Calculated properties

silicon carbide (space group P4₂/mnm, No. 136) / hybrid DFT (HSE06) / calculated smallest direct gap: 3.862 eV; vs experimental value: SiC (cubic, F-43m): smallest direct gap = 6.0 eV (300 K)